First-principles data

HSE12s+SOC gives TaWMo2C4 (space group Pmm2) a DOS near EF (about ±0.2 eV) of 0.324 states/eV per atom.

DFT-PBEsol gives Sn2CuSb (space group R-3m, rhombohedral) a min. optical phonon freq. at Γ (imag. as negative) of 68.06 cm⁻¹.

DFT-PBEsol predicts that SnAuAg4 (space group C2, monoclinic) ([001] axis strained by -3.6%, remaining dimensions unchanged) (remark: without LO-TO splitting) has a highest-frequency Γ mode without LO–TO splitting of 188 cm⁻¹.

DFT (LDA) predicts that CoGa2Se4 (space group I-42m) (-0.75% biaxial strain in the (001) plane) has a highest spin magnetic moment among all atomic sites of 2.026 μB.

DFT-PBEsol gives Ga4CdSb4Se (space group R3m, rhombohedral) (remark: without LO-TO splitting) a highest-frequency Γ mode without LO–TO splitting of 237 cm⁻¹.

HLE17 gives CaWSe4 (space group I41/a) a calculated Eg of 0.67 eV.

optB88-vdW predicts that SiSbSe3 (space group R-3, rhombohedral) has an E_f of -0.37 eV/atom.

DFT-PBEsol gives ordered Mg1.5Zn0.5Ag (space group Cmmm, orthorhombic) a ρ(300 K) of 6.0 μΩ cm.

hybrid DFT (HSE06) gives InSbO3 (space group R3m, rhombohedral) (under an applied pressure of 1.5 GPa) a calculated Eg of 4.41 eV.

SCAN+rVV10 predicts that GaInTe3 (space group Cmc21, orthorhombic) has a calculated Eg^dir of 0.769 eV.

r²SCAN+D3(BJ) gives SrGaTaO5 (space group C2/c) an E_f of -2.97 eV/atom.

r²SCAN+rVV10 gives PbO (space group Pnma, orthorhombic) (-3% biaxial strain parallel to (100)) (remark: without LO-TO splitting) a highest-frequency Γ mode without LO–TO splitting of 528 cm⁻¹.